{"formula": "AlPbPd2", "sg": "P21/c, no. 14", "xc": "DFT-r2SCAN", "mean distance from the Pb site to its 8 nearest neighbours [Å]": 2.976}